{"compound": "diamond-cubic germanium", "system": "N_Ge, q = -1", "method": "r2SCAN", "interatomic separation r(N-Ge) for the 4 Ge atoms closest to N [Å]": 2.14}